Computed values

crystal; space group; method; remark; ΔE_mix vs. Cmc21 Mg₂SiO₄ and Cmc21 Zn₂SiO₄ [meV per atom]
Mg₃ZnSi₂O₈; Cm, monoclinic; DFT (PBEsol); doubtful: the cell and its end members may not have kept one structure; 1.612
MgZnSiO₄; Cmc2₁, orthorhombic; LC-ωPBE; doubtful: the cell and its end members may not have kept one structure; 2.706